Simulation summary

At the r2SCAN with half a core hole level, an O atom (of a hydroxyl; neighbours Ga at 1.97 Å (which has 4 O), Ga at 1.97 Å (5 O); H at 0.983 Å; 0.98 Å from the defect) at interstitial H (charge +1; as a hydroxyl; nearest metals Ga at 2.4 Å, Ga at 2.4 Å, Ga at 2.7 Å, In at 3.1 Å and Ga at 3.1 Å) in a-InGaZnO (In:Ga:Zn = 1:4:1) (remark: such values missed their lab check; a learned potential made the glass) shows a shift of the onset of the O K-edge absorption (relative to the same atom without the defect) of 2.03 eV and a shift of the centroid of the O K-edge absorption (relative to the same atom without the defect) of 1.38 eV.
At the r2SCAN ΔSCF on r2SCAN+rVV10 geometries level, a surface Ru atom (bonded to 9 Ru, and to 2 C and Ni of the adsorbate; 0.1 Å above the adsorbate-free surface's top heavy atom) beside intact adsorbed NiCp2 on clean Ru(0001) surface (surface coverage 0.99 nm⁻²) (remark: its lab check passed, but had no case like this; partly dissociated, with a bond stretched by over 18%) shows a core-level Ru 3d5/2 binding energy (from the Fermi level, calibrated to one measured line) of 279.78 eV, a core-level Ru 3d5/2 binding-energy shift (relative to the substrate's own line) of -0.22 eV, an initial-state part of the Ru 3d5/2 shift (relative to the substrate's own line) of -0.19 eV and a final-state (screening) part of the Ru 3d5/2 shift (relative to the substrate's own line) of -0.03 eV.
At the r2SCAN ΔSCF on HSE06 geometries level, a Si atom (bonded to 2 O at 1.64 to 1.69 Å and 2 N at 1.69 to 1.77 Å; bonded to the added N; 1.7 Å into the amorphous Si4O5N2 from the interface) at an O vacancy with added NH (charge 0; 0.2 Å into the amorphous Si4O5N2 from the interface) in a stack of Si4O5N2 on Si(001) (remark: atoms' shifts narrowly missed their lab check; one small model of the interface; the frozen core made Si's shifts 12% too large in test molecules; includes this model's interface dipole) shows a core-level Si 2p binding-energy shift (relative to the mean line inside the Si without the defect) of 3.60 eV.
At the r2SCAN+rVV10 level, Ge(100)-(2×1), with one OH and one H on each dimer, and every OH on the same side of the row, after replacing 2.3 OH per nm² by F (1.28 nm² cell) (remark: from a provisional projection) shows a mean ICOHP of the intact back bonds to Ge before the modification (surface Ge bonded to 1 F of the added atoms) of -5.08 eV and a mean ICOHP of the intact back bonds to Ge after the modification (surface Ge bonded to 1 F of the added atoms) of -5.15 eV.
According to RPBE//rev-vdW-DF2, SiCH3* → CH3* + Si* on Al/Cu-terminated η2-CuAl(001) (axes b < c < a) has an activation barrier from the adsorbed reactant of 1.02 eV.
According to PBEsol ΔSCF on HSE06 geometries, an O atom (bonded to 2 Si at 1.60 to 1.63 Å with an angle of 143°; 2.6 Å from the defect's centre; 1.3 Å into the Si0.5Ge0.5 from the interface) at interstitial H (charge +1; 1.8 Å into the Si0.5Ge0.5 from the interface) in a stack of SiO2 on the (001) surface of Si0.5Ge0.5 constrained in plane to the silicon lattice (remark: atoms' shifts narrowly missed their lab check; one small model of the interface; the alloy is an ordered stand-in; includes a wider rearrangement of the stack; a final state kept from drawing electrons into an empty level) has a core-level O 1s binding-energy shift (relative to the same atom without the defect) of 0.71 eV, an initial-state part of the O 1s shift (relative to the same atom without the defect) of 0.65 eV and a final-state (screening) part of the O 1s shift (relative to the same atom without the defect) of 0.06 eV.
At the optB88-vdW//rev-vdW-DF2 level, HCOOH* → CHOH* + O* on Ir(111) precovered with 7.8 CO/nm² (A = 1.03 nm²) (remark: the same calculation in rev-vdW-DF2 missed its lab check on clean surfaces' barriers; the barrier may be too high, as the path starts above the reactants' lowest state; the layer rearranges into a higher form than its reference, and a lower one may exist) shows an activation barrier from the adsorbed reactant of 1.52 eV, an energy of the transition state relative to the gas-phase reactant of 0.97 eV and an energy of the transition state less that on the clean surface, both relative to the gas of 0.80 eV.
At the RPBE//rev-vdW-DF2 level, the reaction SiH3CH3* → CH3* + SiH3* on Si-terminated PtSi(011) (axes b < a < c) precovered with 3.8 CH2CHCH2 per nm² (1.58 nm² cell) (remark: not checked against measurements) shows a reaction energy (each species adsorbed separately) of -0.60 eV.